{"formula": "VTiPb₂S₆", "sg": "Pmm2", "case": "-0.8% biaxial strain in the (001) plane", "xc": "LDA", "magnetic moment [μB/atom]": 0.09}
{"formula": "W₃Hf₃C₅", "sg": "Cm", "case": "+1.5% biaxial strain in the (001) plane", "xc": "PET-OMat-S (machine-learned potential)", "strain energy [meV atom⁻¹]": 8.369, "mean in-plane stress σ∥ (positive = tensile) [GPa]": 7.260}